At the r2SCAN level, a Si vacancy with added H near the interface of SiO2 on the polar faces of 4H-SiC (distance from interface 1 3.2 Å, within 4H-SiC, (0001) Si-face in contact with SiO2) (remark: one site in one model; not checked against measurements) shows an energy released on binding a free H atom, with the defect in charge state -1 both before and after of 4.17 eV, an energy released on binding a free H atom, with the defect in charge state -2 both before and after of 4.21 eV, an energy released on binding a free H atom, with the defect in charge state -3 both before and after of 4.30 eV, a H binding energy Eb (free-atom reference, positive if bound, EF at 4H-SiC midgap) of 4.17 eV and a binding energy relative to an isolated H atom with the Fermi level at the conduction band minimum of 4H-SiC (positive = bound) of 4.30 eV.
At the HSE06 on r²SCAN+rVV10 geometries level, an M-phase (P21/c) ZrO2 (100) film with 6 layers of metal ions and vacuum on both sides (exchange of one O for 2 F on both faces, 2 per face per 28 Å² cell) (remark: not checked against measurements) shows an E_surf (mean of both faces, relative to the crystal and free HF and H2O at 0 K) of -0.86 J m⁻², an excess energy over the bulk monoclinic (P21/c) polymorph and free HF and H2O molecules at 0 K of -248.8 meV per cation, a ΔE_rxn per O exchanged for 2 F (clean-slab reference, HF consumed, H2O formed, negative if favored) of -2.150 eV, an absolute electrostatic potential energy difference between the vacuum regions on either side of the slab of 0.00 eV and a shift in bulk-based ionization potential from the bare-slab value (averaged over both surfaces) of -0.06 eV.
According to unimolecular rate theory on ωB97M(2)//PBE0-D3(BJ), gaseous Ru(CH2CHCHCH2)(CO)3 (10 Pa in 100 Pa of N2) (remark: the same calculation in ωB97M-V missed its lab check on main-group rates) has a log₁₀ k_uni,tot (s⁻¹), upper bound for one-step decomposition at T = 100 °C of -6.0, a log₁₀ k_uni,tot (s⁻¹), upper bound for one-step decomposition at T = 200 °C of -0.8, a log₁₀ k_uni,tot (s⁻¹), upper bound for one-step decomposition at T = 300 °C of 2.5, a log₁₀ k_uni,tot (s⁻¹), upper bound for one-step decomposition at T = 400 °C of 4.7 and a lower bound on the temperature at which the total one-step unimolecular decomposition rate reaches 0.01 s⁻¹ of 170 °C.
According to RPBE//rev-vdW-DF2, the reaction CH3C(CH3)NH2* → CH3C(CH3)NH* + H* on Rh(111) (remark: not checked against measurements) has a reaction energy relative to isolated adsorbed species, without coadsorbate interactions of 0.09 eV.
According to r²SCAN+rVV10//rev-vdW-DF2, N2(a) → 2 N(a) over Ru(10-11) (remark: the same calculation in rev-vdW-DF2 missed its lab check) has an activation energy (Ea) relative to the adsorbed reactant state of 0.90 eV and an apparent activation energy relative to the gas-phase reactant of -0.16 eV.
According to r²SCAN+rVV10, a free-standing (-111) film of 5 cation layers cut from monoclinic (P21/c) HfO2 (with 2 × (O replaced by NH) on each face per 44 Å² cell) (remark: not checked against measurements) has an ECoN in cation layer 1 from the surface (mean of both sides) of 6.0, an ECoN in cation layer 2 from the surface (mean of both sides) of 6.8 and an ECoN in cation layer 3 from the surface (mean of both sides) of 6.7.
At the HSE06 on r²SCAN+rVV10 geometries level, Gd-doped layered hexagonal AlN (33.3% of cation sites, layers held flat) (pinned to the wurtzite polymorph's (0001) surface mesh, biaxial in-plane strain of 0%, cation disorder from a single Al32Gd16N48 SQS) (remark: this method missed its lab check; 4f levels left out) shows a calculated bandgap energy (counting any defect levels) of 2.64 eV.
At the HSE06 ΔSCF on r²SCAN geometries level, the O self-interstitial neighboring a Sn-for-Ga substitution in indium gallium zinc oxide (No. 10) (Ga and Zn ordered in rows, charge -1, atom: Sn with 6 O at 1.93 to 2.17 Å, part of the defect) (remark: such values missed their lab check, which had only other elements) shows a Sn 3d core-level binding energy shift relative to substitutional Sn on the Ga site in charge state +1 of -1.72 eV.
According to ωB97X-D3(BJ), gaseous RuI(CO)3 (name: tricarbonyliodoruthenium) has a ruthenium–iodine distance of 2.639 Å, a minimum center–ligand bond length r(Ru–C) of 1.889 Å, a largest Ru–C separation between centre and ligand of 1.968 Å, a smallest C–Ru–C bond angle of 93 deg, a max. bond angle C-Ru-C of 174 deg and a minimum C-Ru-I angle of 87 deg.
According to PBEsol, polar orthorhombic (Pca21) Hf0.5Zr0.5O2 ((001) film at +3% biaxial strain, one quasi-random Hf16Zr16O64 cell, uniform polarization reversal with oxygen crossing the cation planes, through Pbcm) (remark: the same calculation in r2SCAN+rVV10 missed its lab check; real films switch at far lower fields) has an intrinsic coercive field from max. dE/dP along the path, forward switching of 14.8 MV/cm and an ideal coercive field from the steepest point of the switching energy profile, backward of 14.9 MV/cm.
According to r²SCAN ΔSCF on HSE06 geometries, an O atom (bonded to 1 Si at 1.64 Å and 2 Hf at 2.12 to 2.31 Å; 2.6 Å from the defect's centre; 0.2 Å into the amorphous SiO2 from the interface) at interstitial H (charge -1; 0.5 Å into the amorphous SiO2 from the interface) in a stack of amorphous HfO2/amorphous SiO2 heterostructure (remark: atoms' shifts narrowly missed their lab check; one small model of the interface; includes a wider rearrangement of the stack) has a ΔEB(O 1s) relative to the same atom in the defect-free system of 0.55 eV.
According to ωB97X-D3(BJ), the first-order saddle point on the gas-phase ligand-exchange pathway from InCl3 + Si2H6 to InHCl2 + SiH3SiH2Cl (along the singlet reaction coordinate) has an imaginary frequency magnitude of 333 cm-1, an internuclear distance R(In–Si) of the additional bond between the two reactant fragments of 3.09 Å, a bond order (Mayer) of the additional In···Si bonding interaction between the reactants of 0.17 and a Hirshfeld fragment charge (first reactant) of -0.04 e.
According to r²SCAN+rVV10, a periodic (110) heterostructure of alternating SrTiO3 and CaTiO3 perovskite layers (repeated bilayers of 1 and 1 cation planes, free of stress, P42mc symmetry, pseudocubic axes chosen so that a ≤ b) (remark: not checked against measurements; the cell is polar, so this may be a frozen ferroelectric's response; omits the quantum motion that keeps real SrTiO3 non-polar) has a point-charge polarization with formal ionic charges of 25.2 μC/cm².
At the r2SCAN level, wurtzite AlN with 8.33% B on the cation sublattice (film orientation (0001), biaxial strain 0%, one Al44B4N48 SQS, switching path: uniform, via layered hexagonal) (remark: the same calculation in r2SCAN+rVV10 missed its lab check; real films switch at far lower fields) shows an intrinsic coercive field from max. dE/dP along the path, forward switching of 36.3 MV/cm and an ideal coercive field from the steepest point of the switching energy profile, backward of 36.7 MV/cm.
According to HISS + transition-state theory with r²SCAN prefactors, an O vacancy in amorphous Ga-Zn oxide (Ga:Zn = 1:2) (156-atom sample no. 5) (remark: a learned potential made the glass; not checked against measurements) has a log10 of the defect diffusion coefficient in cm²/s at 100 °C, with the Fermi level at the CBM and trapping at charge 0 of -35.0, a log10 of the defect diffusion coefficient in cm²/s at 200 °C, with the Fermi level at the CBM and trapping at charge 0 of -27.5, a log10 of the defect diffusion coefficient in cm²/s at 300 °C, with the Fermi level at the CBM and trapping at charge 0 of -22.5 and a log10 of the defect diffusion coefficient in cm²/s at 400 °C, with the Fermi level at the CBM and trapping at charge 0 of -19.1.
At the optB88-vdW//rev-vdW-DF2 level, MoCl4* → MoCl3* + Cl* on Mo(110) precovered with 5.3 Cl/nm² (1.12 nm² of surface per periodic cell) (remark: the same calculation in rev-vdW-DF2 missed its lab check on clean surfaces' barriers; the layer rearranges into a higher form than its reference, and a lower one may exist; further bonds break past the saddle) shows an apparent activation energy relative to the gas-phase reactant of -3.45 eV and a transition-state destabilization relative to the clean surface, both energies referenced to the gas (positive = less stable) of 2.02 eV.
According to r²SCAN + T-matrix and Boltzmann transport, interstitial W in c-elemental silicon (electrically neutral, 1x10^20 defects/cc) (remark: this method missed its lab check) has a lattice thermal conductivity (LTC) at T = 200 K of 61.8 W/m-K, a lattice thermal conductivity (LTC) at T = 400 K of 39.1 W/m-K and a lattice thermal conductivity (LTC) at T = 600 K of 29.8 W/m-K.
At the rev-vdW-DF2//r²SCAN+rVV10 level, the reaction MgBr* + Cl* → Mg vacancy + MgClBr(g) at a top Mg atom (originally bonded to 5 Cl) on MgCl2 (10-14) (simulation cell with a 1.56 nm² cross-section parallel to the surface) (remark: not checked against measurements) shows a desorption energy of the volatile etch product of 2.98 eV.
According to r²SCAN+rVV10, atomic F adsorbed on InP(100)-(2×2), ending in P dimers with one H each (adsorbate surface density 0.72 × 10¹⁸ m⁻²) (remark: a bond of the surface opens) has a net Bader charge of the adsorbate of -0.80 e, an adsorbate-induced shift of the vacuum level of 0.18 eV and an absolute net spin population of the adsorbate from Hirshfeld analysis of 0.03 Bohr magnetons.
At the r²SCAN-D4//ωB97X-D3(BJ) level, gaseous Ta(OEt)⁻ (quartet, anion of: ethoxotantalum) (remark: the doublet is spin-contaminated, so the true gap may differ much) shows a relative electronic energy of the doublet state (quartet = 0) of 0.44 eV.
According to r²SCAN+rVV10, tetrakis(dimethylamido)hafnium adsorbed on a full inhibitor layer of hexafluoroacetylacetone (enol) (bound by Hhfac → C5HO2F6* + ½ H2; 2.7 per nm²) on Cu(111) (clean surface) (cell footprint 1.48 nm²) has a minimum Hf(molecule)–F(inhibitor) distance of 3.45 Å, a precursor Hf height relative to the top of the undisturbed layer (highest heavy atom) of 2.6 Å and a Q_Bader(adsorbate) of 0.13 e.
According to r²SCAN + defect scattering theory, off-center O on Ru's site in ruthenium monosilicide (No. 221) (remark: not checked against measurements; may not be converged with the cell's size) has a residual resistivity per atomic percent in the dilute limit of 11.2 μΩ cm per at.%.
At the RPA+rSE@PBEsol//r²SCAN+rVV10 level, HF on a suspended single layer of MoS2 (associative (non-dissociative) adsorption at 0.72 nm⁻²) (remark: not checked against measurements; probably bound too strongly, as single excitations are large) shows an adsorption energy, defined as E(adsorbate/surface) − E(surface) − E(free adsorbate) of -0.12 eV.
According to PBEsol on HSE06 geometries, a Sn-for-Si substitution in alpha-quartz silicon(IV) oxide (No. 154) (charge -1, spin 1/2, about C1 symmetry, nucleus: Sn with 4 O at 1.98 to 2.07 Å, part of the defect and with the most spin) (remark: a lower, rearranged state exists) has a spin density integrated over the atom's Voronoi cell of 0.404 electrons.
According to B3LYP-D4/C-PCM, the second transition state in the aqueous cleavage of the Si-N bond of SiF3-NHSiH3 (a cluster model of silicon nitride) by acid hydrolysis with H3O⁺ (3 further explicit waters, etchant at 1 mol/L, associative path; at this point: 2 H transfers) has a silicon–nitrogen separation along the bond to the leaving group of 1.772 Å and an imaginary frequency magnitude of 914 cm-1.
At the HSE06 on r²SCAN geometries level, a Ga atom (bonded to 5 O; 3.26 Å from the defect) at an O vacancy holding one H (charge -1; as H on metal; the missing O was bonded to 3 Ga; nearest metals Ga at 1.7 Å, Ga at 1.9 Å, Ga at 2.3 Å, Ga at 3.4 Å and Ga at 3.6 Å) in a-Ga2O3 (remark: such values missed their lab check; a learned potential made the glass; metals trap two of the electrons, and in HSE06 such forms are almost never as stable as charge +1) shows a ⁷¹Ga quadrupolar coupling constant C_Q of -21.9 MHz.
According to collision-limit rate theory on PW6B95-D3(BJ)//ωB97X-D3(BJ), the gas-phase ligand exchange Mo(N(CH3)2)4 + Al(CH3)2Cl → Mo(N(CH3)2)3Cl + Al(N(CH3)2)(CH3)2 (remark: not checked against measurements; no saddle was found, and the real rate may be far lower) has an upper limit to log₁₀ k at 100 °C (high-pressure limit, k in cm³ molecule⁻¹ s⁻¹) of -10.1, an upper limit to log₁₀ k at 200 °C (high-pressure limit, k in cm³ molecule⁻¹ s⁻¹) of -9.9, an upper limit to log₁₀ k at 300 °C (high-pressure limit, k in cm³ molecule⁻¹ s⁻¹) of -9.8 and an upper limit to log₁₀ k at 400 °C (high-pressure limit, k in cm³ molecule⁻¹ s⁻¹) of -9.7.
At the ωB97M-V/SMD//B3LYP-D4 level, F⁻-promoted Si–O bond hydrolysis of the SiO2 cluster model SiF3-OSi(OH)3 in water (3 additional explicit water molecules, 1 M etchant, associative mechanism) (remark: this method missed its lab check; the vibrations don't confirm a saddle) shows a Gibbs free energy of TS2 (Si–O bond cleavage with H transfer) relative to the separated reactants at 25 °C of 18.2 kJ mol⁻¹.
At the HSE06 + Boltzmann transport with a constant mean free path level, tungsten diphosphide (No. 12) (r2SCAN-optimized geometry with lattice parameters b < c < a) (remark: not checked against measurements) shows an orbital MR (B ⊥ I, Bλ = 100 T nm, three-axis average) of 1.3 %, an orbital MR (B ⊥ I, Bλ = 1000 T nm, three-axis average) of 51 %, a three-axis-averaged longitudinal orbital magnetoresistance at Bλ = 100 T·nm of 0.42 % and a three-axis-averaged longitudinal orbital magnetoresistance at Bλ = 1000 T·nm of 11 %.
At the r²SCAN+rVV10 level, the reaction O-Hf(NMe2)3* + H2O → O-Hf(NMe2)2(OH)* + HNMe2 (co-reactant's ligand exchange; following O-H* + Hf(NMe2)4 → O-Hf(NMe2)3* + HNMe2; the grafted Hf is bonded to one O and two OH of the surface) on hydroxylated hexagonal La2O3(0001) at a coverage of 10.0 OH per nm² (cell cross-section 1.20 nm² parallel to the surface) (remark: not checked against measurements) shows a ΔE_ads before reaction (negative if bound) of -0.93 eV, an E(separated products) − E(separated reactants) of -0.68 eV, a ΔE_rxn from the separated reactants to the adsorbed products, prior to desorption of -0.81 eV and a product desorption energy of 0.13 eV.
At the ωB97M-V//r²SCAN+rVV10 level, the reaction Hf* + 4 F* + 3 Hhfac(g) → Hf vacancy + HfF(hfac)3(g) + 3 HF(g) at a top Hf atom (originally bonded to already come out onto the surface, 6.3 Å from its site, and has 6 F) on fluorinated monoclinic HfO2(-111), with 18.3 F per nm² (in a rebuilt form of the surface, 1.31 nm² cell) (remark: r2SCAN+rVV10 missed its lab check on which materials etch; the surface has many rebuilt forms, and lower ones may exist; the surface is metastable, as it has a lower form) shows an overall reaction energy per removed atom of 2.18 eV.
At the harmonic transition-state theory on rev-vdW-DF2 level, cleavage of hydrogen from surface-bound CH3CH(CH3)CH(CH3)CH3, with CH3CH(CH3)C(CH3)CH3 and H both staying adsorbed, on RuAl(100) terminated by aluminum (remark: this method missed its lab check on barriers) shows a log10 of the forward rate coefficient in s⁻¹ at 200 °C of -5.1, a log10 of the forward rate coefficient in s⁻¹ at 300 °C of -2.2, a log10 of the forward rate coefficient in s⁻¹ at 400 °C of -0.2, a 300 °C reverse rate constant per site at unit coverages, log10(k/s⁻¹) of 0.8 and a log10 γ at 300 °C, γ = reaction probability per gas-surface collision of -13.8.